Computed values

compound & case & method & remark & net Mo growth per cycle (100 °C) [atoms/nm²] \\
\hline
thermal ALD of Mo on Mo(110) using MoBr4 and CH3OH & doses: 10 Pa for 2 s then 100 Pa for 10 s, with 5 s purges & a mean-field microkinetic model on rev-vdW-DF2 (worse than guessing on published processes) & this model missed its lab check; no growth of Mo, with solid MoBr2 favoured; that may be false, as this functional puts deposition too far uphill & 0.00 \\